Q: What does r2SCAN+rVV10 give for Hf2ZrCN2 (C2/m) (C2/m order) (remark: doubtful: it includes the strain energy of another functional's geometry)?
A: The ΔE relative to the Imm2 configuration is -0.120 meV per atom.

Q: What does r2SCAN+rVV10 give for HfNb₃N₄ (C2/m) (remark: doubtful: it includes the strain energy of another functional's geometry)?
A: The ΔE relative to the Imm2 configuration is -6.078 meV per atom.

Q: What does SCAN give for Ta₃NbN₄ (C2/m) (remark: doubtful: it includes the strain energy of another functional's geometry)?
A: The ΔE relative to the Imm2 configuration is 0.133 meV per atom.

Q: What does revTPSS give for Ga₂AlP₃ (Cm) (remark: doubtful: it includes the strain energy of another functional's geometry)?
A: The ΔE relative to the Imm2 configuration is -0.198 meV per atom.